* ZnTe (F-43m), Fe on Zn's site, net spin 4 μB at charge 0 and 3 μB at charge -1: HSE06 (remark: such energies were too low in their lab check) classical (Franck-Condon) emission energy for radiative electron capture at charge 0 0.28 eV, vertical optical transition energy for electron ionization at q = -1 0.56 eV, vertical optical emission energy, defect to valence band, charge -1 before capture 1.68 eV, vertical photoionisation energy for hole release from charge state 0 1.96 eV
* V_P near the interface of pseudomorphic In0.5Ga0.5P on GaAs(001), 3.5 Å into the In0.5Ga0.5P from interface 1, at a site bonded to 2 Ga + 2 In: HSE06 (remark: one site in one model) total spin magnetisation in charge state -1 0.00 μB, shortest distance between neighbouring atoms across the vacancy, Ga-In, charge state -1 2.90 angstrom
* the aqueous conversion of [Sn(C2H3O2)2(H2O)2] (distorted seesaw, singlet, ligand bound by 2 carboxyl O) to [Sn(C2H3O2)2(H2O)] (seesaw, singlet, ligand bound by 3 carboxyl O), balanced by liquid water; ligand, in any protonation state: acetate: PBE0-D3(BJ)/SMD//B3LYP-D4 with no outer waters (remark: not checked against measurements) standard Gibbs free energy change at 25 °C -11.9 kJ mol⁻¹
* the reaction NiCp(NO)* → Ni(NO)* + (Cp)* on Al/Ni-terminated NiAl(110) precovered with 4.3 C2H5 per nm², 0.94 nm² cell: harmonic transition-state theory on rev-vdW-DF2 (remark: this method missed its lab check on clean surfaces' barriers; the layer rearranges into a higher form than its reference, and a lower one may exist; a lower path may have been missed; only an estimate, as no saddle converged; may be too fast, as any rise to the separated fragments isn't counted) log10(k_1/s⁻¹), forward step, T = 200 °C -8.3, log10(k_1/s⁻¹), forward step, T = 300 °C -4.4, log10(k_1/s⁻¹), forward step, T = 400 °C -1.6, log10 of the reactive sticking coefficient at 300 °C, neglecting site blocking by the layer -8.3
* monoclinic HfO2 (P21/c), vacancy–Nb complex (V_O–Nb_Hf), charge -2, spin 1/2, on the O site with 4 Hf at a mean 2.20 Å, about C1 symmetry, nucleus: Hf with 6 O at 2.07 to 2.26 Å, 3.14 Å from the atom with the most spin: r2SCAN on HSE06 geometries integrated spin magnetization in the atom's Voronoi volume 0.007 electrons
* acid dissociation [Pb(C2H6O7P2)(H2O)3] ⇌ [Pb(C2H5O7P2)(H2O)3]⁻ + H⁺ in water, ligand, in any protonation state: 1-hydroxyethane-1,1-diphosphonate: r2SCAN-D4/SMD//B3LYP-D4 with 12 explicit outer waters (remark: the same calculation in ωB97M-V/SMD missed its lab check; the method's mean absolute error on like measurements is 2.6 log units) ionisation constant pKa at 25 °C 3.0
* bare GaN(10-10), ordered monolayer of the thiol C10H5F17S (R-SH → RS* + H*, R = 1H,1H,2H,2H-perfluorodecyl, H* on a surface anion): BEEF-vdW on rev-vdW-DF2 geometries (remark: this kind of calculation missed its lab check) packing density with the lowest energy per molecule among 2.03, 2.43 and 3.04 3.04 molecules/nm²
* aqueous equilibrium [Ga(C6H4O2)2(H2O)]⁻ + C6H4O2²⁻ ⇌ [Ga(C6H4O2)3]³⁻ + H2O, ligand, in any protonation state: catecholate: r2SCAN-D4/SMD//B3LYP-D4 with no outer waters (remark: the same calculation in ωB97M-V/SMD missed its lab check; the method's mean absolute error on like measurements is 10.1 log units) log stability constant (log₁₀ K) at 25 °C 20.9
* tetragonal TiAlN2 (I41/amd), Cl hopping between interstitial positions, at rest Cl takes a site of N and pushes that atom out, in the slowest direction, along [001]: RPBE + harmonic transition-state theory on rescaled r2SCAN geometries and vibrations (remark: not checked against measurements; the small cell strains the interstitial, raising its energy; the small cell strains the saddle, raising its energy; a lower path may have been missed; most of the impurity would be trapped at vacancies, so a measured diffusivity would be lower) log10 of the diffusion coefficient in m²/s at 100 °C -54.4, log10 of the diffusion coefficient in m²/s at 400 °C -33.1, log10 of the diffusion coefficient in m²/s at 800 °C -23.3, apparent activation energy of the diffusion coefficient at 400 °C 3.52 eV, log₁₀[D₀/(m² s⁻¹)] at 400 °C -6.7
* gas-phase reaction Ru(C2H5)Cp(CO) + Si(NH2)(OSiH3)3 → RuH(NHSi(OSiH3)3)(C2H5)Cp(CO), second reactant: a molecular model of an amino group on oxide; surface modeled: silicon oxynitride: transition-state theory with Eckart tunneling on r2SCAN-D4//ωB97X-D3(BJ) (remark: not checked against measurements) log10 of the high-pressure-limit rate constant (cm³ molecule⁻¹ s⁻¹) at 100 °C -24.3, log10 of the high-pressure-limit rate constant (cm³ molecule⁻¹ s⁻¹) at 200 °C -22.9, log10 of the high-pressure-limit rate constant (cm³ molecule⁻¹ s⁻¹) at 300 °C -22.0, log10 of the high-pressure-limit rate constant (cm³ molecule⁻¹ s⁻¹) at 400 °C -21.3
* Ge(100)-(2×1), with one H on each dimer atom, band of the rock of CH3 bonded to N (the 3rd highest in wavenumber of 3 such; 6 modes per cell) at the reacting site after the step Ge-H* + Hf(NMe2)4 → Ge-Hf(NMe2)3* + HNMe2, 1.3 nm² cell: rev-vdW-DF2 (remark: not checked against measurements; the product may have lower forms) surface-normal component of the infrared intensity per cell 1.7 km/mol
* the aqueous equilibrium [Bi(SO4)(H2O)6]⁺ + SO4²⁻ ⇌ [Bi(SO4)2(H2O)6]⁻, ligand, in any protonation state: sulfate: LC-ωPBE-D3(BJ)/SMD//B3LYP-D4 with no outer waters (remark: the same calculation in ωB97M-V/SMD missed its lab check; the method's mean absolute error on like measurements is 10.4 log units) log stability constant (log₁₀ K) at 25 °C 8.9